{"formula": "AgLa2Si", "case": "slab model of the (010) surface, about 9 Å thick (on the ordered crystal's own axes)", "xc": "GGA-PBEsol", "lattice parameter a [angstrom]": 6.186, "lattice parameter b [angstrom]": 8.311, "average nearest-neighbor distance [angstrom]": 2.877, "vertical distance between the top and bottom atoms [angstrom]": 6.596}
{"formula": "NaGaAs", "sg": "C2/m", "xc": "r²SCAN", "lattice parameter a [angstrom]": 9.752, "lattice parameter b [angstrom]": 4.005, "lattice parameter c [angstrom]": 7.217}
{"formula": "monoclinic GaInN2", "sg": "Pm", "xc": "r²SCAN", "lattice parameter a [angstrom]": 5.822, "lattice parameter b [angstrom]": 3.350, "lattice parameter c [angstrom]": 8.261}
{"formula": "orthorhombic Ru2TaTi", "sg": "Cmmm", "case": "Nb incorporated on the Ti sublattice (site 2 of 2), 1 in 6", "xc": "r²SCAN", "lattice parameter a [angstrom]": 6.414, "lattice parameter b [angstrom]": 18.44, "lattice parameter c [angstrom]": 3.077, "average distance from the dopant site to its 8 nearest neighbors [angstrom]": 2.670, "change in average atomic volume [%]": 0.761}
{"formula": "Pb2SSe", "sg": "Pmmm", "case": "Br substituting for S (site 1 of 2), 1 in 6", "xc": "r²SCAN", "remark": "doubtful: the k-mesh, or the interpolation on it, may be too coarse", "lattice parameter a [angstrom]": 4.378, "lattice parameter b [angstrom]": 6.119, "lattice parameter c [angstrom]": 12.84}
{"formula": "hexagonal Zr3MgC2", "sg": "P63/mmc", "case": "N incorporated on the C sublattice, 1 in 12", "xc": "r²SCAN", "lattice parameter a [angstrom]": 3.340, "lattice parameter c [angstrom]": 21.22, "average distance from the dopant site to its 6 nearest neighbors [angstrom]": 2.311, "change in average atomic volume [%]": -0.595}
{"formula": "orthorhombic Ni5Mn2Ge", "sg": "Pbam", "case": "Zn incorporated on the Ni sublattice (site 3 of 3), 1 in 20", "xc": "r²SCAN", "lattice parameter a [angstrom]": 5.033, "lattice parameter b [angstrom]": 10.01, "lattice parameter c [angstrom]": 3.736, "average distance from the dopant site to its 12 nearest neighbors [angstrom]": 2.584, "change in average atomic volume [%]": 1.196}
{"formula": "monoclinic NbTaK2O6", "sg": "Cm", "case": "Mo incorporated on the Ta sublattice, 1 in 4", "xc": "r²SCAN", "lattice parameter a [angstrom]": 5.651, "lattice parameter b [angstrom]": 5.647, "lattice parameter c [angstrom]": 7.968, "average distance from the dopant site to its 6 nearest neighbors [angstrom]": 1.962, "change in average atomic volume [%]": -1.068}
{"formula": "orthorhombic Sn2AgPdBa", "sg": "Cmme", "case": "Fe incorporated on the Pd sublattice, 1 in 6", "xc": "GGA-PBEsol", "lattice parameter a [angstrom]": 6.697, "lattice parameter b [angstrom]": 6.715, "lattice parameter c [angstrom]": 10.88, "average distance from the dopant site to its 5 nearest neighbors [angstrom]": 2.612, "change in average atomic volume [%]": -0.530}
{"formula": "Y2PdAuAl4", "sg": "Pm", "xc": "r²SCAN", "lattice parameter a [angstrom]": 4.358, "lattice parameter b [angstrom]": 6.833, "lattice parameter c [angstrom]": 5.572, "mass per unit volume [g cm⁻³]": 6.404, "average nearest-neighbor distance [angstrom]": 2.683, "Pd–neighbour distance averaged over the 9 closest atoms [angstrom]": 2.768}
{"formula": "Co3Cu", "sg": "P4/mmm", "xc": "GGA-PBEsol", "lattice parameter a [angstrom]": 2.466, "lattice parameter c [angstrom]": 7.018}
{"formula": "tetragonal Au2Nb3", "sg": "I4/mmm", "case": "Si incorporated on the Nb sublattice (next to 5 Au and 9 Nb), 6.67% Si", "xc": "r²SCAN", "lattice parameter a [angstrom]": 3.382, "lattice parameter c [angstrom]": 15.36, "average distance from the dopant site to its 14 nearest neighbors [angstrom]": 3.017, "change in average atomic volume [%]": -0.648}
{"formula": "Hf5CN4", "sg": "C2/m", "xc": "r²SCAN", "lattice parameter a [angstrom]": 10.67, "lattice parameter b [angstrom]": 3.217, "lattice parameter c [angstrom]": 7.886, "mass per unit volume [g cm⁻³]": 13.54, "average nearest-neighbor distance [angstrom]": 2.244, "lattice parameter β (conventional cell) [degrees]": 119.5}
{"formula": "V7Rh", "sg": "Im-3m", "case": "Au substituting for Rh, 1 in 4", "xc": "r²SCAN", "lattice parameter a [angstrom]": 5.969, "average distance from the dopant site to its 8 nearest neighbors [angstrom]": 2.655, "change in average atomic volume [%]": 0.854}
{"formula": "tetragonal Mn3CrV4", "sg": "P4/mmm", "case": "Nb incorporated on the Cr sublattice, 1 in 4", "xc": "r²SCAN", "lattice parameter a [angstrom]": 2.877, "lattice parameter c [angstrom]": 11.58, "average distance from the dopant site to its 8 nearest neighbors [angstrom]": 2.568, "change in average atomic volume [%]": 1.900}
{"formula": "Sr2NiAuAl4", "sg": "Pm", "xc": "r²SCAN", "lattice parameter a [angstrom]": 4.166, "lattice parameter b [angstrom]": 7.310, "lattice parameter c [angstrom]": 6.153, "mass per unit volume [g cm⁻³]": 5.072, "average nearest-neighbor distance [angstrom]": 2.643, "Au–neighbour distance averaged over the 6 closest atoms [angstrom]": 2.614}